DFT results

Calculations on [WO3F(OH)]²⁻(aq) + HF(aq) ⇌ [WO2F2(OH)2]²⁻(aq) with ωB97M-V/SMD//B3LYP-D4 with 12 explicit outer waters (remark: not checked against measurements, and ωB97M-V/SMD's mean absolute error on binding constants is 1.8 log units; a structure keeps a stray imaginary mode) yield a logarithm of the equilibrium constant (log_10 K) at 25 °C of 7.2 and a Δ_rG° at 25 °C of -41.0 kJ mol⁻¹. Calculations on the reaction of [HfCl3(OH)3]²⁻ with Cl⁻ and H⁺ in water to give [HfCl4(OH)2]²⁻ and H2O with PBE0-D3(BJ)/SMD//B3LYP-D4 with 12 explicit outer waters (remark: not checked against measurements, and ωB97M-V/SMD's mean absolute error on binding constants is 1.8 log units) yield a logarithm of the equilibrium constant (log_10 K) at 25 °C of 0.6. With r2SCAN-D4/SMD//B3LYP-D4 with no outer waters, we obtain for the aqueous equilibrium [VO(OH)3] + C2H2O4 ⇌ [VO(C2O4)(OH)(H2O)2] (ligand, in any protonation state: oxalate) (remark: not checked against measurements, and ωB97M-V/SMD's mean absolute error on binding constants is 8.1 log units) a logarithm of the equilibrium constant (log_10 K) at 25 °C of 1.7. Calculations on the reaction of [GeCl3(OH)3]²⁻ with Cl⁻ and H⁺ in water to give [GeCl4(OH)2]²⁻ and H2O with r2SCAN-D4/SMD//B3LYP-D4 with no outer waters and a literature proton hydration energy (remark: not checked against measurements, and ωB97M-V/SMD's mean absolute error on binding constants is 8.1 log units) yield a logarithm of the equilibrium constant (log_10 K) at 25 °C of 7.1. Calculations on the reaction [TaO(OH)3(H2O)2] + C2F3O2⁻ + H⁺ ⇌ [Ta(C2F3O2)(OH)4(H2O)] + H2O in aqueous solution (ligand, in any protonation state: trifluoroacetate) with ωB97M-V/SMD//B3LYP-D4 with no outer waters and a literature proton hydration energy (remark: not checked against measurements, and ωB97M-V/SMD's mean absolute error on binding constants is 8.1 log units) yield a logarithm of the equilibrium constant (log_10 K) at 25 °C of 4.7 and a Δ_rG° at 25 °C of -26.5 kJ mol⁻¹. Calculations on the aqueous-phase association [Sb(OH)3] + H4SiO4 ⇌ [Sb(H3SiO4)(OH)2(H2O)] (ligand, in any protonation state: silicate) with ωB97M-V/SMD//B3LYP-D4 with 12 explicit outer waters plus a DLPNO-CCSD(T) correction found without them (remark: not checked against measurements, and ωB97M-V/SMD's mean absolute error on binding constants is 1.8 log units) yield a logarithm of the equilibrium constant (log_10 K) at 25 °C of -1.5. With r2SCAN-D4/SMD//B3LYP-D4 with 12 explicit outer waters, we obtain for the aqueous equilibrium [RuO(H2O)5]²⁺ + H2O2 ⇌ [Ru(HO2)(OH)(H2O)4]²⁺ + H2O (ligand, in any protonation state: peroxide) (remark: not checked against measurements, and ωB97M-V/SMD's mean absolute error on binding constants is 1.8 log units) a logarithm of the equilibrium constant (log_10 K) at 25 °C of 9.2. Calculations on [Hf(OH)4(H2O)2](aq) + C5H8O2 ⇌ [Hf(C5H7O2)(OH)3(H2O)](aq) + 2 H2O (ligand, in any protonation state: acetylacetonate) with ωB97M-V/SMD//B3LYP-D4 with 12 explicit outer waters plus a DLPNO-CCSD(T) correction found without them (remark: not checked against measurements, and ωB97M-V/SMD's mean absolute error on binding constants is 1.8 log units) yield a logarithm of the equilibrium constant (log_10 K) at 25 °C of 6.4.